DFT results

Formula, Space group, System, Functional, Result
CuHg2AlTe4, I-4, temperature: 300, Boltzmann equation in r²SCAN+rVV10, "r2SCAN BTE lattice thermal conductivity at room temperature, averaged over x, y and z 1.17 W/(m·K); 300 K lattice thermal conductivity (LTC) in the lowest-κ direction from r2SCAN Boltzmann transport calculations 1.12 W/(m·K); ratio of maximum to minimum directional lattice thermal conductivity at room temperature from the Boltzmann transport equation with the r2SCAN functional 1.12; mean relative phonon linewidth at room temperature (BTE, r2SCAN) 4.29 %; Wigner coherence term as a fraction of the total lattice thermal conductivity at room temperature (r2SCAN, Boltzmann transport) 5.91 %"
B1 CaPo, -, "temperature: 300, bands: hse06, carriers: holes, doping: 19", strained cells' stresses (r²SCAN), longitudinal elastic stiffness given to AMSET 66 GPa
Co3 Ir5, C2/c, -, r²SCAN, TDDFT absorption depth at 30.4 nm 13.3 nm; TDDFT absorption depth at 58.4 nm 4.2 nm; TD-DFT reflectivity R at λ = 30.4 nm 2.38 %; TD-DFT reflectivity R at λ = 58.4 nm 24.7 %
B3 Ti2, Cmcm, -, "r²SCAN, from the Fermi surface", average plasma frequency ω_p 3.98 eV
Co2Sn3Te3, R-3, -, r²SCAN, theoretical bandgap 0.73 eV
Mg1 O5 Zr2, Cmcm, -, r²SCAN, crystal density 4.42 g cm⁻³; energy above the convex hull of competing phases 56 meV atom⁻¹; cohesive energy of the solid 6.90 eV per atom
Bi8S3, R-3m, (0001) surface, r²SCAN+D4, surface energy per unit area 0.22 J m-2
scheelite-type CaZnF4, -, -, "r²SCAN, harmonic", r2SCAN rms vibrational amplitude of F per Cartesian direction at 298 K 0.131 angstrom